{"compound": "Hf3 Lu2", "space_group": "P2/m", "method": "r2SCAN", "shear modulus [GPa]": 43, "Young's modulus [GPa]": 108}